Simulation summary

| Formula | Symmetry | Functional | Result |
|---|---|---|---|
| RhZn | #12 | DFT-r2SCAN | interband ε2 (0.5 eV) 38; interband ε2 (0.75 eV) 41; interband ε2 (1 eV) 45; interband ε2 (1.25 eV) 38; interband ε2 (1.5 eV) 31; interband ε2 (2 eV) 28 |
| LiGd₂IrO₆ | #14 | DFT-r2SCAN | calculated band gap with spin-orbit coupling 0.18 eV |